DFT results

Formula & Case & Method & Remark & Outward kinetic energy left to the fragment of 1 Al and 1 Cl once it has escaped (estimated after a recoil of 20.64 eV) [eV] & Outward kinetic energy left to the fragment of 1 Al and 1 Cl once it has escaped (estimated after a recoil of 21.66 eV) [eV] \\
\hline
chlorinated α-Al2O3(0001), with 5.1 terminal Cl and 5.1 bridging OH per nm² & recoil ejection of AlCl from the surface, kick along the outward normal to the group fragment of 1 Al and 1 Cl as a whole, which has 3 Al-O bonds to the surface and whose Al lies 2.09 Å below the highest atom, 1.37 nm² cell at 0 K & r2SCAN molecular dynamics & not checked against measurements & 4.29 & 6.00 \\